Compound & Case & Method & Remark & Thermochemical threshold energy at 0 K [eV] \\
\hline
the gas-phase ion-pair formation e⁻ + Sn(allyl)Me3 → Sn(allyl)Me2⁺ + CH3⁻ + e⁻ & - & B2GP-PLYP-D3(BJ)//ωB97X-D3(BJ) & not checked against measurements & 9.00 \\
the gas-phase dissociative ionization e⁻ + Ni(dmamp)2 → Ni(dmamp)⁺ + dmamp + 2 e⁻ & dmamp: 1-dimethylamino-2-methyl-2-propoxo & B2GP-PLYP-D3(BJ)//ωB97X-D3(BJ) & not checked against measurements & 11.16 \\
the gas-phase dissociative ionization e⁻ + TaH2 → TaH⁺ + H + 2 e⁻ & - & PBE0-D3(BJ)//ωB97X-D3(BJ) & not checked against measurements; a ground state's spin is unsure & 10.05 \\
gas-phase dissociative electron attachment e⁻ + FeCp(NH2) → Fe(NH2) + Cp⁻ & - & B2GP-PLYP-D3(BJ)//ωB97X-D3(BJ) & not checked against measurements; a ground state's spin is unsure & 1.87 \\
gas-phase ion-pair formation e⁻ + GaF3(py) → GaF2(py)⁺ + F⁻ + e⁻ & py: pyridine & r2SCAN-D4//ωB97X-D3(BJ) & not checked against measurements & 8.78 \\
reaction Hf(OH)$_2$(g) + e⁻ → Hf(OH)(g) + OH⁺(g) + 2e⁻ & - & B2GP-PLYP-D3(BJ)//ωB97X-D3(BJ) & not checked against measurements & 18.61 \\
gas-phase ion-pair formation e⁻ + EtCpH → C7H9⁺ (SMILES C[CH]C1=CC=CC1) + H⁻ + e⁻ & parent molecule: 1-ethylcyclopentadiene & ωB97M-V//ωB97X-D3(BJ) & not checked against measurements & 9.11 \\
the gas-phase dissociative ionization e⁻ + Y(OH) → Y⁺ + OH + 2 e⁻ & - & B2GP-PLYP-D3(BJ)//ωB97X-D3(BJ) & not checked against measurements; a ground state's spin is unsure & 11.80 \\
gas-phase dissociative ionization e⁻ + GaMe(OH2) → Ga(OH2) + CH3⁺ + 2 e⁻ & - & B2GP-PLYP-D3(BJ)//ωB97X-D3(BJ) & not checked against measurements & 12.42 \\
gas-phase dissociative electron attachment e⁻ + ZrCpBr → ZrBr⁻ + Cp & - & B2GP-PLYP-D3(BJ)//ωB97X-D3(BJ) & not checked against measurements; spin-contaminated & 4.09 \\
gas-phase dissociative electron attachment e⁻ + ZrF(NMe2)2 → Zr(NMe2)2⁻ + F & - & ωB97M-V//ωB97X-D3(BJ) & not checked against measurements & 6.56 \\
reaction GaOF(g) + e⁻ → GaO⁻(g) + F(g) & - & CCSD(T)//ωB97X-D3(BJ) & not checked against measurements & 2.11 \\
gas-phase dissociative ionization e⁻ + Co(C2Me2)(CO)(NO) → Co(C2Me2)(NO)⁺ + CO + 2 e⁻ & C2Me2: 2-butyne & r2SCAN-D4//ωB97X-D3(BJ) & not checked against measurements; a ground state's spin is unsure & 8.90 \\
the gas-phase dissociative ionization e⁻ + TaMe → Ta⁺ + CH3 + 2 e⁻ & - & ωB97M-V//ωB97X-D3(BJ) & not checked against measurements; an atom's spin-orbit lowering may be too small & 10.18 \\
reaction CClBr$_2$I(g) + e⁻ → CBr$_2$I⁻(g) + Cl(g) & - & CCSD(T)//ωB97X-D3(BJ) & not checked against measurements & 0.43 \\
reaction PdOF(g) + e⁻ → PdO⁻(g) + F(g) & - & r2SCAN-D4//ωB97X-D3(BJ) & not checked against measurements & 2.42 \\
gas-phase ion-pair formation e⁻ + CH2Ph → Ph⁺ + CH2⁻ + e⁻ & parent molecule: benzyl radical & r2SCAN-D4//ωB97X-D3(BJ) & not checked against measurements & 12.77 \\
reaction CF$_2$ICF$_2$I(g) + e⁻ → CF$_2$ICF$_2$⁺(g) + I⁻(g) + e⁻ & parent molecule: tetrafluoro-1,2-diiodoethane & B2GP-PLYP-D3(BJ)//ωB97X-D3(BJ) & not checked against measurements & 7.70 \\
reaction C$_2$H$_5$(g) + e⁻ → C$_2$H$_4$⁺(g) + H⁻(g) + e⁻ & parent molecule: ethyl radical & r2SCAN-D4//ωB97X-D3(BJ) & not checked against measurements & 11.25 \\
electron-impact ion-pair formation of Sr⁺ and F⁻ from gas-phase SrF & - & PBE0-D3(BJ)//ωB97X-D3(BJ) & not checked against measurements & 7.93 \\
gas-phase DEA reaction MgCl(NH$_2$) + e⁻ → Mg(NH$_2$) + Cl⁻ & - & CCSD(T)//ωB97X-D3(BJ) & not checked against measurements & 1.33 \\
the gas-phase dissociative ionization e⁻ + InMePh → InMe + Ph⁺ + 2 e⁻ & - & CCSD(T)//ωB97X-D3(BJ) & not checked against measurements & 9.77 \\
gas-phase dissociative ionization e⁻ + RuCp(SiH3)(CO) → RuCp(SiH3)⁺ (rearranged) + CO + 2 e⁻ & - & B2GP-PLYP-D3(BJ)//ωB97X-D3(BJ) & not checked against measurements & 9.58 \\
dissociative electron ionisation of an isolated PF$_2$ molecule giving neutral PF, F⁺ and 2 outgoing electrons & - & r2SCAN-D4//ωB97X-D3(BJ) & not checked against measurements & 22.63 \\
the gas-phase dissociative ionization e⁻ + AsH2Ph → AsH2⁺ + Ph + 2 e⁻ & - & r2SCAN-D4//ωB97X-D3(BJ) & not checked against measurements & 12.54 \\
gas-phase dissociative ionization e⁻ + Ni(CO)3(thf) → Ni(CO)3 + THF⁺ + 2 e⁻ & thf: tetrahydrofuran & B2GP-PLYP-D3(BJ)//ωB97X-D3(BJ) & not checked against measurements & 10.11 \\
the gas-phase dissociative ionization e⁻ + SnHCl → SnCl⁺ + H + 2 e⁻ & - & PBE0-D3(BJ)//ωB97X-D3(BJ) & not checked against measurements & 9.61 \\
the gas-phase dissociative electron attachment e⁻ + IrCl2(NH2) → IrCl2⁻ + NH2 & - & r2SCAN-D4//ωB97X-D3(BJ) & not checked against measurements & -0.20 \\
the gas-phase dissociative ionization e⁻ + SiF3(OPh) → SiF3 + OPh⁺ + 2 e⁻ & - & B2GP-PLYP-D3(BJ)//ωB97X-D3(BJ) & not checked against measurements & 13.11 \\
gas-phase dissociative electron attachment e⁻ + IrCp(CO)(NH3) → IrCp(CO)⁻ + NH3 & - & B2GP-PLYP-D3(BJ)//ωB97X-D3(BJ) & not checked against measurements & -0.09 \\
gas-phase ion-pair formation e⁻ + MgCp → Mg⁺ + Cp⁻ + e⁻ & - & r2SCAN-D4//ωB97X-D3(BJ) & not checked against measurements & 7.82 \\
gas-phase DEA reaction CHClBr + e⁻ → CHBr + Cl⁻ & - & B2GP-PLYP-D3(BJ)//ωB97X-D3(BJ) & not checked against measurements; a ground state's spin is unsure & 0.17 \\